DFT results

At the r2SCAN level, Nb2Ta3 (space group I4/mmm) shows an average DOS within approximately ±0.2 eV of the Fermi level of 1.342 states/eV per atom.